With transition-state theory on optB88-vdW//r²SCAN+rVV10, we obtain for MoOF4 adsorbed on a-Si₃N₄ slab terminated by NH₂ (4.3 nm⁻²) and NH (4.3 nm⁻²) (1.16 nm² supercell) (remark: not checked against measurements; an electron probably moves on adsorption; one patch of a glass that a learned potential made; the slab has a lower form) an activation energy of non-dissociative desorption at 250 °C (Arrhenius) of 1.41 eV, a decadic logarithm of the molecular desorption rate constant in s⁻¹ at 150 °C of 0.3, a decadic logarithm of the molecular desorption rate constant in s⁻¹ at 250 °C of 3.5, a decadic logarithm of the molecular desorption rate constant in s⁻¹ at 350 °C of 5.7 and a decadic logarithm of the molecular desorption rate constant in s⁻¹ at 450 °C of 7.2.

With transition-state theory on rev-vdW-DF2//r²SCAN+rVV10, we obtain for HfCl4 adsorbed on a full inhibitor layer of benzenethiol (bound by PhSH + OH* → C6H5S* + H2O; 4.2 per nm²), less one molecule per cell, on a-HfO₂ with a surface OH coverage of 6.7 per nm² (1.19 nm² supercell) (remark: not checked against measurements; one patch of a glass that a learned potential made; with estimated vibrations) an activation energy of non-dissociative desorption at 250 °C (Arrhenius) of 0.88 eV, a decadic logarithm of the molecular desorption rate constant in s⁻¹ at 150 °C of 8.1, a decadic logarithm of the molecular desorption rate constant in s⁻¹ at 250 °C of 10.1 and a decadic logarithm of the molecular desorption rate constant in s⁻¹ at 350 °C of 11.5.

Calculations on Mo(CO)6 adsorbed on a full inhibitor layer of trichloro(propyl)silane (bound by Si(nPr)Cl3 → SiC3H7* + 3 Cl*; 1.3 per nm²), less one molecule per cell, on W(110) (clean surface) (1.48 nm² supercell) with transition-state theory on optB88-vdW//r²SCAN+rVV10 (remark: not checked against measurements; the adsorbed molecule has taken so much charge that it has all but reacted; with estimated vibrations) yield an activation energy of non-dissociative desorption at 250 °C (Arrhenius) of 4.61 eV, a decadic logarithm of the molecular desorption rate constant in s⁻¹ at 150 °C of -35.4, a decadic logarithm of the molecular desorption rate constant in s⁻¹ at 250 °C of -24.9 and a decadic logarithm of the molecular desorption rate constant in s⁻¹ at 350 °C of -17.8.

With transition-state theory on optB88-vdW//r²SCAN+rVV10, we obtain for RuO4 adsorbed on a full inhibitor layer of CF3COOH (bound by CF3COOH + OH* → C2O2F3* + H2O; 3.4 per nm²), less one molecule per cell, on amorphous SiO2 with 4.1 OH per nm² (1.45 nm² cell) (remark: not checked against measurements; one patch of a glass that a learned potential made; the slab has a lower form; with estimated vibrations) an activation energy of non-dissociative desorption at 250 °C (Arrhenius) of 0.41 eV, a decadic logarithm of the molecular desorption rate constant in s⁻¹ at 150 °C of 10.5, a decadic logarithm of the molecular desorption rate constant in s⁻¹ at 250 °C of 11.4 and a decadic logarithm of the molecular desorption rate constant in s⁻¹ at 350 °C of 12.1.

Calculations on tricarbonyl(1,3-cyclohexadiene)ruthenium adsorbed on a full inhibitor layer of aniline (bound by aniline → C6H6N* + ½ H2; 1.9 per nm²) on Ru(0001) (clean surface) (1.57 nm² supercell) with transition-state theory on r²SCAN+rVV10 (remark: not checked against measurements; with estimated vibrations) yield an activation energy of non-dissociative desorption at 250 °C (Arrhenius) of 0.81 eV, a log₁₀ of the Arrhenius prefactor for desorption of the intact molecule, in s⁻¹, at 250 °C of 18.1, a decadic logarithm of the molecular desorption rate constant in s⁻¹ at 150 °C of 8.4, a decadic logarithm of the molecular desorption rate constant in s⁻¹ at 250 °C of 10.3 and a decadic logarithm of the molecular desorption rate constant in s⁻¹ at 350 °C of 11.5.

Calculations on MoO2Cl2 adsorbed on a full inhibitor layer of HCOOH (bound by HCOOH → CHO2* + ½ H2; 7.2 per nm²) on bare Mo(110) (1.54 nm² cell) with transition-state theory on optB88-vdW//r²SCAN+rVV10 (remark: not checked against measurements; the adsorbed precursor is ionized, so this holds only at about one per cell; with estimated vibrations) yield an activation energy of non-dissociative desorption at 400 °C (Arrhenius) of 0.65 eV, a decadic logarithm of the molecular desorption rate constant in s⁻¹ at 250 °C of 10.1, a decadic logarithm of the molecular desorption rate constant in s⁻¹ at 400 °C of 11.6 and a decadic logarithm of the molecular desorption rate constant in s⁻¹ at 550 °C of 12.4.

With transition-state theory on r²SCAN+rVV10, we obtain for MoOCl4 adsorbed on a full inhibitor layer of aniline (bound by aniline + OH* → C6H6N* + H2O; 4.5 per nm²), less one molecule per cell, on a-Al₂O₃ with a surface OH coverage of 7.2 per nm² (1.11 nm² supercell) (remark: not checked against measurements; one patch of a glass that a learned potential made; the slab has a lower form; with estimated vibrations) an activation energy of non-dissociative desorption at 400 °C (Arrhenius) of 1.20 eV, a log₁₀ of the Arrhenius prefactor for desorption of the intact molecule, in s⁻¹, at 400 °C of 17.5, a decadic logarithm of the molecular desorption rate constant in s⁻¹ at 250 °C of 5.9, a decadic logarithm of the molecular desorption rate constant in s⁻¹ at 400 °C of 8.5 and a decadic logarithm of the molecular desorption rate constant in s⁻¹ at 550 °C of 10.2.

Calculations on MoO2Cl2 adsorbed on a full inhibitor layer of 1,2,4-triazole (bound by triazole → C2H2N3* + ½ H2; 5.6 per nm²) on clean (100) surface of TiN (1.78 nm² supercell) with transition-state theory on optB88-vdW//r²SCAN+rVV10 (remark: not checked against measurements; with estimated vibrations) yield an activation energy of non-dissociative desorption at 400 °C (Arrhenius) of 0.92 eV, a decadic logarithm of the molecular desorption rate constant in s⁻¹ at 250 °C of 10.2 and a decadic logarithm of the molecular desorption rate constant in s⁻¹ at 400 °C of 12.2.

Calculations on (dimethylamino)trimethylsilane adsorbed on bare Cu(111) (0.88 nm² cell) with transition-state theory on rev-vdW-DF2//r²SCAN+rVV10 (remark: this method missed its lab check on desorption) yield an activation energy of non-dissociative desorption at 250 °C (Arrhenius) of 0.59 eV, a decadic logarithm of the molecular desorption rate constant in s⁻¹ at 150 °C of 11.0 and a decadic logarithm of the molecular desorption rate constant in s⁻¹ at 250 °C of 12.4.

Calculations on (1-ethyl-1,4-cyclohexadiene)(ethylbenzene)ruthenium adsorbed on Cu2O(100) with 5.6 bridging OH per nm² (a model of copper's native oxide) (1.43 nm² cell) with transition-state theory on optB88-vdW//r²SCAN+rVV10 (remark: not checked against measurements; crowded by its periodic images) yield an activation energy of non-dissociative desorption at 250 °C (Arrhenius) of 1.13 eV, a decadic logarithm of the molecular desorption rate constant in s⁻¹ at 150 °C of 5.2, a decadic logarithm of the molecular desorption rate constant in s⁻¹ at 250 °C of 7.8, a decadic logarithm of the molecular desorption rate constant in s⁻¹ at 350 °C of 9.5 and a decadic logarithm of the molecular desorption rate constant in s⁻¹ at 450 °C of 10.7.